{"formula": "AgCu2SSe3Ta", "sg": "Cm, monoclinic", "xc": "HSE06", "remark": "doubtful: it includes the strain energy of another functional's geometry", "Ag3TaSSe3–Cu3TaSSe3 mixing energy (R3m endmembers as reference) [meV per atom]": -5.241}